Calculations on Ga2SiO5 in Pnnm with DFT-HSE06 yield a formation energy from the elements of -2.31 eV per atom.
With DFT-HSE06, we obtain for F1 Hf1 La2 O7 Ta1 in P$\bar{1}$ a theoretical E$_{g}$^dir of 5.93 eV, a density of 7.60 g/cm^3 and a decomposition energy (negative if stable) of 35 meV/atom.
With r2SCAN+U+rVV10, we obtain for Mo1 O6 W1 in P2$_{1}$ a volume per atom of 12.7 Å^3/atom.
With DFT-r2SCAN, we obtain for C1 Te1 Zr3 in Cmcm a theoretical bandgap of 0.00 eV.
Calculations on Ir1 Ru1 Sn8 in C222 with DFT-r2SCAN yield a density of 8.87 g/cm^3, a decomposition energy (negative if stable) of 69 meV/atom, a cohesive energy E$_{c}$ of 4.03 eV per atom and a density of states at the Fermi energy of 0.44 per eV per atom.
With r2SCAN+rVV10, we obtain for (CH$_{4}$)(S$_{8}$) in P4/n a formation energy from the elements of -0.10 eV per atom.
With DFT-r2SCAN, we obtain for ErZnGa in P63mc a compression modulus of 85 GPa.
Calculations on AlSi6C7H in P-3m1 with r2SCAN+rVV10 yield a magnetic moment of 0.00 μB per atom.
With DFT-r2SCAN, we obtain for Os2 Si2 Zr1 in I4/mmm a volume per atom of 15.8 Å^3/atom.
Calculations on a La2 O3 S2 Si1(130) slab in I4/m with DFT-r2SCAN yield a γ$_{surf}$ of 0.82 J/m².
Calculations on Ge3 Hf2 Si1 in Amm2 with DFT-r2SCAN yield a volume per atom of 17.4 Å^3/atom.
Calculations on β-Ca$_{2}$SiO$_{4}$ with r2SCAN+U, at the ground state's structure yield a predicted Ce³⁺ 5d level position below the host CBM of 1.33 eV.
With a learned potential, on slabs that it relaxed and DFT didn't, we obtain for Na2 Si5 Sr4 Zn5 in R3m an average surface energy of the equilibrium crystal shape from slabs relaxed with a machine-learned potential rather than DFT of 0.38 J/m², a fractional contribution of the dominant facet family to the Wulff surface area, using MLFF-relaxed rather than DFT-relaxed slabs of 75 %, a Wulff shape flatness (MLIP-relaxed slabs, no DFT relaxation) of 5.56, a Wulff shape elongation (MLIP-relaxed slabs, no DFT relaxation) of 1 and a Wulff particle sphericity Ψ (surface slabs relaxed by a machine-learning force field, not DFT) of 0.58.
Calculations on a neutral vanadium-site vacancy in Ca3 O4 V1 in Cmmm (V-rich) with r2SCAN+U yield a formation energy E$_{f}$ of 1.77 eV.
With r2SCANh, we obtain for Bi1 O40 Rh1 Sn14 Ti4 in P1 a theoretical E$_{g}$ (with SOC) of 1.63 eV, a density of 6.66 g/cm^3 and a decomposition energy (negative if stable) of 38 meV/atom.
With DFT-r2SCAN, we obtain for Co3 Ti2 Zr1 in P4/mmm a volume per atom of 14.3 Å^3/atom.
With G₀W₀@r2SCAN, we obtain for Al1 As1 Ge1 O6 in Pmn2$_{1}$ a theoretical E$_{g}$^G₀W₀ of 4.18 eV.
With r2SCAN+rVV10, we obtain for Ag1 Cs1 Se3 U1 in Cmcm a formation energy from the elements of -1.31 eV per atom.
Calculations on Cd1 Ga2 P4 Si1 in I$\bar{4}$2m with DFT-r2SCAN yield a density of 4.04 g/cm^3, a decomposition energy (negative if stable) of 13 meV/atom and a cohesive energy E$_{c}$ of 3.52 eV per atom.
With DFT-r2SCAN, we obtain for Al23 Ge6 Mo1 O48 in Pm a volume per atom of 10.0 Å^3/atom.
With DFT-r2SCAN, we obtain for a neutral Ca-site vacancy in As6 Ca4 Rh7 in Im$\bar{3}$m (Ca-rich) a formation energy E$_{f}$ of 3.30 eV.
Calculations on B2 Ta2 W1 in P4/mbm with DFT-r2SCAN yield a compression modulus of 306 GPa.
With r2SCAN+rVV10, we obtain for P2 Te3 in P2$_{1}$/c a density of 4.97 g/cm^3, a decomposition energy (negative if stable) of 125 meV/atom and a cohesive energy E$_{c}$ of 2.80 eV per atom.
With r2SCAN+rVV10, we obtain for SrLaMgFeO6 in Cm a largest site-resolved magnetic moment of 2.34 μB, a μ_0M_s of 0.00 T and an E(lowest non-FM order) − E(FM) of -16 meV per magnetic atom.